Calculated properties

V3Te [Pm-3m]
functional: DFT (PBEsol)
elastic constant C44: 97.96 GPa
Drude plasma energy (mean over directions): 4.096 eV
resistivity times mean free path, ρλ (mean over directions): 9.408 10⁻¹⁶ Ω m²
Poisson's ratio (Hill average): 0.397